Computed values

Q: What does TASK give for F interstitial near the amorphous Al$_2$O$_3$/amorphous InGaZn$_4$O$_7$ interface (on the a-Al$_2$O$_3$ side, 5.3 Å from interface 1, bonds to Al: 2 at charge +1, 1 at charge -1) (remark: one site in one model; one charge is only metastable; the glass itself may hold the carrier; includes a wider rearrangement of the stack; involves a charge at which the stack's own anions bond to each other; the same calculation in HSE06 missed its lab check)?
A: The E(+1/0) − E$_V$, with E$_V$ of amorphous InGaZn$_4$O$_7$ is -0.06 eV.

Q: What does HSE06 give for Ag interstitial near the amorphous HfO$_2$/amorphous InGaZn$_4$O$_7$ interface (on the amorphous InGaZn$_4$O$_7$ side of interface 2 at 3.7 Å, 4 O neighbours in the +5 state and 3 O + 3 Zn in the +1 state) (remark: one site in one model; a metastable level; the glass itself may hold the carrier; includes a wider rearrangement of the stack; the defect moves or rebonds away from this site; its depth differs with its charge)?
A: The E(+2/+1) − E$_V$, with E$_V$ of amorphous InGaZn$_4$O$_7$ is 0.71 eV, the separation between the amorphous InGaZn$_4$O$_7$ conduction-band edge and the +2/+1 trap level, E$_C$ − E$_t$ is 1.76 eV, the E(+2/+1) − E$_V$, with E$_V$ of amorphous HfO$_2$ is 0.74 eV and the separation between the amorphous HfO$_2$ conduction-band edge and the +2/+1 trap level, E$_C$ − E$_t$ is 4.81 eV.